Calculated properties

HSE06@PBE predicts that a freestanding sheet of Sb$_4$S$_3$SeTe$_2$ (uniaxially strained in-plane by +2.4%, normal to a shortest lattice vector, remaining dimensions unchanged) has a calculated direct band gap of 1.450 eV.
WC predicts that PbTi$_2$SnO$_6$ [P4mm, tetragonal] has a V/N of 12.9 Å^3/atom.
r²SCAN gives Ge$_2$N$_2$O [Imm2, orthorhombic] (remark: doubtful: it includes the strain energy of another functional's geometry) a ΔE relative to Cmc21 of 25.66 meV/atom.
GGA-PBEsol gives CaGeS$_2$ [R$\bar{3}$m, rhombohedral] a D$_{calc}$ of 3.485 g/cm3, a mean nearest-neighbour (NN) spacing of 2.745 Å, an a-axis length of 3.897 Å, a cell length c of 19.22 Å and a mean Ge-site bond distance (CN = 6) of 2.728 Å.
GGA-PBEsol predicts that Mn5Se8 [C2/m] has a formation energy per atom of -0.41 eV atom⁻¹.
GGA-PBE gives S2MoO9 [P4/mmm] a D$_{calc}$ of 3.588 g/cm3, a mean nearest-neighbour (NN) spacing of 1.754 Å, an a-axis length of 3.673 Å, a cell length c of 10.43 Å and a mean S-site bond distance (CN = 6) of 1.785 Å.
GGA-PBEsol predicts that Na$_6$SnWO$_8$ [P2, monoclinic] (under biaxial strain of +1.2% in the (001) plane) has a V/N of 12.5 Å^3/atom.
GGA-PBE predicts that SiGeO$_4$ [Cmmm, orthorhombic] has a calculated band gap of 2.60 eV.